Task: estimate the PBEsol result for CsScF4 (space group I-4m2) (remark: doubtful).
Answer: atomic volume 20.3 A^3/atom